Simulation summary

pristine wurtzite ZnO(10-10), etch step SOCl2(g) → Cl (on 2 Zn) + SOCl (on 1 O and 1 Zn), with the surface's Zn-O formed, and Zn-O parted (SOCl2 breaking its S-Cl bond), 1.34 nm² slab model; r2SCAN+rVV10 (remark: a lower product lies off this path; charges from the smooth valence density); overall Bader (AIM) charge on the atoms of gas-phase origin with the products adsorbed on the surface: -0.05 e
adsorbate-free GaP(110), reaction PH2C(CH3)3(g) → PHC(CH3)3* + H* (dissociative adsorption; PHC(CH3)3 goes to the Ga atom and H to the P atom) at two bonded surface atoms (bare Ga and bare P), lateral cell size 1.25 nm²; r2SCAN+rVV10 (remark: charges from the smooth valence density); total atomic charge from Bader analysis of the atoms that came from the gas, at the TS: -0.08 e; Bader charge summed over the atoms from the gas phase, adsorbed products: -0.65 e
amorphous SiO2 with 1.4 free OH per nm², etch step (*O)2SiF2 + H2O(g) → (*O)SiF2(OH) + *OH (H2O breaking the Si-O back bond; once the site has reacted with 1 HF), at the Si that starts bonded to F at 1.58, F at 1.58, O at 1.59 and O at 1.61 Å, whose 1.61 Å bond breaks, 1.45 nm² cell; r2SCAN+rVV10 (remark: one patch of a glass that a learned potential made; one site of one small amorphous model; the surface is metastable, as it has a lower form; charges from the smooth valence density); q_Bader(TS) summed over the atoms from the gas: -0.07 e; overall Bader (AIM) charge on the atoms of gas-phase origin with the products adsorbed on the surface: -0.11 e
β-Si3N4(10-10) with 4.5 × 10¹⁴ NH2/cm² and 4.5 × 10¹⁴ NH/cm², etch step (*N)2SiF2 + HF(g) → (*N)SiF3 + *NH (HF breaking the Si-N back bond, with a neighbouring group of the surface as the proton's relay; once the site has reacted with 1 HF), 1.32 nm² slab model; r2SCAN+rVV10 (remark: charges from the smooth valence density); overall Bader (AIM) charge on the atoms of gas-phase origin with the products adsorbed on the surface: -0.40 e
bare β-Ga2O3(010), etch step Cl2(g) → Cl (on 1 O) + Cl (on 2 Ga), with the surface's O-Ga formed (Cl2 breaking its Cl-Cl bond), 1.37 nm² cell; r2SCAN+rVV10 (remark: the surface is metastable, as it has a lower form; charges from the smooth valence density); q_Bader(TS) summed over the atoms from the gas: -0.24 e; overall Bader (AIM) charge on the atoms of gas-phase origin with the products adsorbed on the surface: -0.35 e